crystal, case, theory, remark, result
InGaZnO4 in a low-density amorphous state at 5.53 g/cm³, "O atom (bonded to 1 In and 2 Ga; 3.73 Å from the defect) at interstitial H (charge -1; as a hydroxyl; nearest metals Ga at 2.4 Å, Zn at 2.5 Å, Ga at 2.7 Å, In at 2.9 Å and Zn at 3.0 Å)", r²SCAN, "not checked against measurements; a learned potential made the glass; metals trap two of the electrons, and in HSE06 such forms are almost never as stable as charge +1; includes a lasting rearrangement of the glass; without the cell's charged background, about 0.2 eV higher per unit of positive charge; with the core hole its sign may differ", initial-state O 1s binding-energy shift (relative to its element's mean in the defect-free film) -0.34 eV; initial-state O 1s binding-energy shift (relative to the same atom without the defect) -0.28 eV
amorphous In2O3, "O atom (bonded to 4 In; 3.91 Å from the defect) at an O vacancy (charge 0; the missing O was bonded to 3 In; nearest metals In at 1.8 Å, In at 1.8 Å, In at 2.5 Å, In at 3.4 Å and In at 3.7 Å)", r²SCAN, not checked against measurements; a learned potential made the glass; with the core hole its sign may differ, initial-state O 1s binding-energy shift (relative to its element's mean in the defect-free film) 0.12 eV; initial-state O 1s binding-energy shift (relative to the same atom without the defect) -0.16 eV
"In-Ga-Zn oxide (amorphous, 1:2:1 metal atomic ratio)", "O atom (neighbours Ga at 1.80 Å (which has 4 O), In at 2.14 Å (6 O), In at 2.15 Å (5 O)), defect-free, quenched sample 1", r²SCAN, not checked against measurements; a learned potential made the glass, initial-state O 1s binding-energy shift (relative to its element's mean in the defect-free film) -0.38 eV
"In-Ga-Zn oxide (amorphous, 1:4:1 metal atomic ratio)", "O atom (bonded to 2 In and 1 Ga; 2.82 Å from the defect) at an O vacancy holding one H (charge +1; as H on metal; the missing O was bonded to 1 In and 2 Ga; nearest metals Ga at 1.7 Å, Ga at 1.9 Å, In at 2.2 Å, Ga at 3.4 Å and In at 3.4 Å)", r²SCAN, "not checked against measurements; a learned potential made the glass; without the cell's charged background, about 0.2 eV higher per unit of positive charge; with the core hole its sign may differ", initial-state O 1s binding-energy shift (relative to its element's mean in the defect-free film) 0.16 eV; initial-state O 1s binding-energy shift (relative to the same atom without the defect) 0.49 eV
amorphous In-Ga-Zn oxide (In:Ga:Zn = 1:3:2), "O atom (bonded to 1 In, 1 Ga and 1 Zn; 3.19 Å from the defect) at an O vacancy (charge 0; the missing O was bonded to 1 In and 2 Ga; nearest metals Ga at 1.5 Å, Ga at 1.6 Å, In at 2.7 Å, Zn at 3.3 Å and In at 3.5 Å)", r²SCAN, not checked against measurements; a learned potential made the glass; with the core hole its sign may differ, initial-state O 1s binding-energy shift (relative to its element's mean in the defect-free film) -0.17 eV; initial-state O 1s binding-energy shift (relative to the same atom without the defect) 0.09 eV
amorphous In-Ga mixed oxide with a molar In-to-Ga ratio of 1:2, "O atom (neighbours Ga at 1.81 Å (which has 4 O), Ga at 1.91 Å (4 O), In at 2.14 Å (5 O); 2.56 Å from the defect) at an O vacancy holding one H (charge +1; as H on metal; the missing O was bonded to 1 In and 2 Ga; nearest metals Ga at 1.9 Å, Ga at 2.0 Å, In at 2.3 Å, In at 3.3 Å and Ga at 3.5 Å)", r²SCAN, "not checked against measurements; a learned potential made the glass; without the cell's charged background, about 0.2 eV higher per unit of positive charge; with the core hole its sign may differ", initial-state O 1s binding-energy shift (relative to its element's mean in the defect-free film) 0.27 eV; initial-state O 1s binding-energy shift (relative to the same atom without the defect) 0.48 eV
amorphous In-Ga mixed oxide with a molar In-to-Ga ratio of 1:1, "O atom (bonded to 2 In and 1 Ga; 2.92 Å from the defect) at interstitial H (charge -1; as H on metal; nearest metals Ga at 1.7 Å, In at 2.0 Å, In at 2.7 Å, Ga at 3.0 Å and In at 3.6 Å)", r²SCAN, "not checked against measurements; a learned potential made the glass; usually not the lowest form at this charge; without the cell's charged background, about 0.2 eV higher per unit of positive charge; with the core hole its sign may differ", initial-state O 1s binding-energy shift (relative to its element's mean in the defect-free film) -0.80 eV; initial-state O 1s binding-energy shift (relative to the same atom without the defect) -0.25 eV
"In-Ga-Zn oxide (amorphous, 2:3:1 metal atomic ratio)", "O atom (bonded to 1 In and 2 Ga; 3.28 Å from the defect) at an O vacancy (charge +2; the missing O was bonded to 2 Ga and 1 Zn; nearest metals Zn at 1.6 Å, Ga at 2.4 Å, Ga at 2.7 Å, Zn at 3.5 Å and Ga at 3.5 Å)", r²SCAN, "not checked against measurements; a learned potential made the glass; without the cell's charged background, about 0.2 eV higher per unit of positive charge; with the core hole its sign may differ", initial-state O 1s binding-energy shift (relative to its element's mean in the defect-free film) -0.52 eV; initial-state O 1s binding-energy shift (relative to the same atom without the defect) -0.15 eV